Calculated properties

rutile titanium dioxide in P42/mnm, #136, Mo on the Ti site, charge 0, spin 1, about C2h symmetry, nucleus: O with 2 Ti at 1.96 to 1.97 Å and 1 Mo at 1.99 Å, 1.99 Å from the atom with the most spin, mean of 2 alike by hybrid DFT (HSE06) => ¹⁷O principal hyperfine coupling constant (smallest in magnitude) -0.66 MHz, ¹⁷O principal hyperfine coupling constant (middle by magnitude) 3.86 MHz, ¹⁷O HFC principal value A_ii (greatest in magnitude) 6.11 MHz, core-polarization contribution to the ¹⁷O isotropic hyperfine coupling constant -0.04 MHz
ZrSiO4 in I41/amd, Al on Si's site next to interstitial H, charge -1, spin 1/2, about C1 symmetry, nucleus: O with 1 Si at 1.61 Å and 2 Zr at 2.17 to 2.19 Å, 2.17 Å from the atom with the most spin by hybrid DFT (HSE06) (remark: this charge is never the stable one) => ¹⁷O principal hyperfine coupling constant (smallest in magnitude) 1.02 MHz, ¹⁷O principal hyperfine coupling constant (middle by magnitude) 7.01 MHz, ¹⁷O HFC principal value A_ii (greatest in magnitude) 7.52 MHz, core-polarization contribution to the ¹⁷O isotropic hyperfine coupling constant 0.80 MHz